Simulation summary

orthorhombic ordered Mg₀.₅Zn₀.₅O (#26), Pd-for-Zn substitution (PdZn), alloy with an ordered atomic arrangement | r2SCAN (remark: the spin is unsure) | Pd local moment for q = 0 (PAW sphere): 1.28 Bohr magnetons | Pd local moment for q = -1 (PAW sphere): 0.70 Bohr magnetons